{"formula": "one V atom on free-standing single-layer 1H-MoS2 with 3 vacant S columns around one ring", "case": "at its adsorption site", "xc": "r²SCAN+rVV10", "remark": "this method missed its lab check", "atom-to-midplane distance of the sheet [Å]": 1.43}
{"formula": "isolated Ca atom on a suspended pristine 1T-ZrS2 monolayer", "case": "at the first-order saddle point of the penetration path", "xc": "r²SCAN+rVV10", "atom-to-midplane distance of the sheet [Å]": 0.15, "electrons lost by Ca according to Bader charge analysis [e]": 1.35, "Hirshfeld magnetic moment of Ca [Bohr magnetons]": 0.00, "total spin moment of the cell [Bohr magnetons]": 0.0, "distance of closest approach between Ca and S atoms [Å]": 2.72, "distance of closest approach between Ca and Zr atoms [Å]": 2.84}
{"formula": "one In atom on free-standing pristine monolayer 1H-WSe2, at 4% biaxial tension", "case": "at its adsorption site", "xc": "r²SCAN+rVV10", "remark": "this method missed its lab check", "atom-to-midplane distance of the sheet [Å]": 3.77}
{"formula": "single Ti atom on free-standing monolayer 1H-WS2 with a V_WS6 vacancy complex (one W and its six S neighbours missing)", "case": "at the lowest-energy site", "xc": "r²SCAN+rVV10", "atom-to-midplane distance of the sheet [Å]": 0.00, "electrons lost by Ti according to Bader charge analysis [e]": 1.27, "Hirshfeld magnetic moment of Ti [Bohr magnetons]": 1.09, "total spin moment of the cell [Bohr magnetons]": 2, "distance of closest approach between Ti and W atoms [Å]": 2.90}
{"formula": "single Cs atom on free-standing 1H-MoS2 monolayer with a double O_S substitution at one S column", "case": "at the first-order saddle point of the penetration path", "xc": "r²SCAN+rVV10", "atom-to-midplane distance of the sheet [Å]": 0.00, "electrons lost by Cs according to Bader charge analysis [e]": 0.70, "Hirshfeld magnetic moment of Cs [Bohr magnetons]": 0.07, "total spin moment of the cell [Bohr magnetons]": 1, "distance of closest approach between Cs and O atoms [Å]": 2.40, "distance of closest approach between Cs and Mo atoms [Å]": 2.45}
{"formula": "one Mn atom on free-standing pristine monolayer 1H-WSe2, at 2% biaxial tension", "case": "at its adsorption site", "xc": "r²SCAN+rVV10", "remark": "this method missed its lab check", "atom-to-midplane distance of the sheet [Å]": 3.31}
{"formula": "one P atom on free-standing monolayer h-BN with a four-atom hole (one N and its three neighbours) whose 6 rim atoms are replaced by O", "case": "at the transition state for passing through", "xc": "r²SCAN+rVV10", "distance to the membrane center plane [Å]": 0.04, "atoms-in-molecules (Bader) charge of the phosphorus atom [e]": -0.01, "m_P within the PAW augmentation sphere [Bohr magnetons]": 0.43, "nearest-neighbor distance from guest P to sheet O [Å]": 2.58, "nearest-neighbor distance from guest P to sheet B [Å]": 2.96, "max. atomic displacement (sheet) [Å]": 0.62}
{"formula": "one N atom on free-standing monolayer H-phase MoS2 with the closest cross-face pair of S vacancies", "case": "at its landing site", "xc": "r²SCAN+rVV10", "distance to the membrane center plane [Å]": 0.59, "atoms-in-molecules (Bader) charge of the nitrogen atom [e]": -1.28, "m_N within the PAW augmentation sphere [Bohr magnetons]": 0.04, "nearest-neighbor distance from guest N to sheet Mo [Å]": 1.94, "max. atomic displacement (sheet) [Å]": 0.24, "M_tot (spin) [Bohr magnetons]": 1}
{"formula": "one V atom on free-standing monolayer 1H-MoSe2 with one Mo vacancy", "case": "at the transition state for passing through", "xc": "r²SCAN+rVV10", "atom-to-midplane distance of the sheet [Å]": 2.00, "electrons lost by V according to Bader charge analysis [e]": 1.21, "Hirshfeld magnetic moment of V [Bohr magnetons]": 2.36, "total spin moment of the cell [Bohr magnetons]": 1, "distance of closest approach between V and Se atoms [Å]": 2.33, "deformation energy, E_def, of the 2D sheet [eV]": 0.89}
{"formula": "one Ca atom on defect-free freestanding single-layer 1H-MoSe2", "case": "at the first-order saddle point of the penetration path", "xc": "r²SCAN+rVV10", "atom-to-midplane distance of the sheet [Å]": 0.78, "electrons lost by Ca according to Bader charge analysis [e]": 1.25, "Hirshfeld magnetic moment of Ca [Bohr magnetons]": 0.00, "total spin moment of the cell [Bohr magnetons]": 0.0, "distance of closest approach between Ca and Se atoms [Å]": 2.48, "distance of closest approach between Ca and Mo atoms [Å]": 2.56}
{"formula": "one Si atom on free-standing graphene with a 21.8° tilt boundary of pentagons and heptagons", "case": "where it lands", "xc": "r²SCAN+rVV10", "distance to the membrane center plane [Å]": 1.86, "atoms-in-molecules (Bader) charge of the silicon atom [e]": 1.12, "m_Si within the PAW augmentation sphere [Bohr magnetons]": 0.00, "nearest-neighbor distance from guest Si to sheet C [Å]": 2.11, "max. atomic displacement (sheet) [Å]": 0.21, "M_tot (spin) [Bohr magnetons]": 0.00}
{"formula": "single Cs atom on free-standing monolayer 1H-MoSe2 with a V_MoSe6 vacancy complex (one Mo and its six Se neighbours missing)", "case": "at the first-order saddle point of the penetration path", "xc": "r²SCAN+rVV10", "atom-to-midplane distance of the sheet [Å]": 0.75, "electrons lost by Cs according to Bader charge analysis [e]": 0.66, "Hirshfeld magnetic moment of Cs [Bohr magnetons]": 0.04, "total spin moment of the cell [Bohr magnetons]": 1, "distance of closest approach between Cs and Mo atoms [Å]": 3.41, "distance of closest approach between Cs and Se atoms [Å]": 3.52}
{"formula": "one Br atom on a free-standing h-BN sheet one atomic layer thick with a hole made by removing one six-membered ring, its 6 edge atoms each bearing a single H", "case": "at its landing site", "xc": "r²SCAN+rVV10", "distance to the membrane center plane [Å]": 2.58, "atoms-in-molecules (Bader) charge of the bromine atom [e]": -0.26, "m_Br within the PAW augmentation sphere [Bohr magnetons]": 0.49, "nearest-neighbor distance from guest Br to sheet N [Å]": 2.66, "max. atomic displacement (sheet) [Å]": 0.30, "M_tot (spin) [Bohr magnetons]": 1}
{"formula": "single V atom on freestanding monolayer 1H-WSe2 with one W and its six coordinating Se atoms removed", "case": "at the first-order saddle point of the penetration path", "xc": "r²SCAN+rVV10", "atom-to-midplane distance of the sheet [Å]": 0.05, "electrons lost by V according to Bader charge analysis [e]": 0.97, "Hirshfeld magnetic moment of V [Bohr magnetons]": 1.83, "total spin moment of the cell [Bohr magnetons]": 1, "distance of closest approach between V and W atoms [Å]": 2.58, "distance of closest approach between V and Se atoms [Å]": 2.64}
{"formula": "one Ta atom on free-standing pristine monolayer 1H-MoS2, at 2% biaxial tension", "case": "at the transition state for passing through", "xc": "r²SCAN+rVV10", "atom-to-midplane distance of the sheet [Å]": 0.20, "electrons lost by Ta according to Bader charge analysis [e]": 1.62, "Hirshfeld magnetic moment of Ta [Bohr magnetons]": 0.13, "total spin moment of the cell [Bohr magnetons]": 1, "distance of closest approach between Ta and S atoms [Å]": 2.40, "distance of closest approach between Ta and Mo atoms [Å]": 2.52}
{"formula": "one O atom on free-standing monolayer H-phase WSe2 with the closest cross-face pair of Se vacancies", "case": "at its landing site", "xc": "r²SCAN+rVV10", "distance to the membrane center plane [Å]": 1.17, "atoms-in-molecules (Bader) charge of the oxygen atom [e]": -1.10, "m_O within the PAW augmentation sphere [Bohr magnetons]": 0.00, "nearest-neighbor distance from guest O to sheet W [Å]": 2.05, "max. atomic displacement (sheet) [Å]": 0.07, "M_tot (spin) [Bohr magnetons]": 0.00}